Computed values

Q: What does r²SCAN ΔSCF give for Sn_Ga–Mg_Ga in monoclinic Ga2O3 (charge 0, on the Ga site with 6 O at 1.94 to 2.07 Å, atom: Sn with 6 O at 1.99 to 2.12 Å, part of the defect) (remark: such values missed their lab check, which had only other elements)?
A: The Sn 3d XPS chemical shift vs. Sn on the Ga site (q = +1) is -0.46 eV, the initial-state Sn 3d binding-energy shift with respect to the Sn_Ga defect with charge +1 is -0.48 eV and the Sn 3d XPS shift due to final-state effects (referenced to tin substituting for gallium in the +1 charge state) is 0.02 eV.

Task: estimate the PBEsol ΔSCF on r²SCAN geometries result for Zn_In–Sn_In in bixbyite In2O3 (charge 0, on the In site with 6 O at 2.13 to 2.23 Å and the In site with 6 O at 2.18 Å, atom: Sn with 6 O at 2.05 to 2.11 Å, part of the defect) (remark: such values missed their lab check, which had only other elements).
Answer: Sn 3d XPS chemical shift vs. Sn on the In site (q = +1) -0.47 eV

Task: estimate the PBEsol ΔSCF on r²SCAN geometries result for H_i–F_O in tetragonal SnO (charge +2, atom: Sn with 3 O at 2.11 to 2.33 Å and 1 F at 2.48 Å, 2.5 Å from the defect) (remark: such values missed their lab check, which had only other elements).
Answer: Sn 3d core-level shift relative to the perfect crystal 0.55 eV

Task: estimate the r²SCAN ΔSCF result for Sn_Ga–Mg_Ga in zinc-blende GaAs (space group F-43m, No. 216) (charge 0, atom: Sn with 4 As at 2.57 to 2.61 Å, part of the defect) (remark: such values missed their lab check, which had only other elements; one k-point can split like atoms by about 0.3 eV).
Answer: Sn 3d XPS chemical shift vs. Sn on the Ga site (q = +1) -0.26 eV, initial-state Sn 3d binding-energy shift with respect to the Sn_Ga defect with charge +1 -0.26 eV and Sn 3d XPS shift due to final-state effects (referenced to tin substituting for gallium in the +1 charge state) 0.00 eV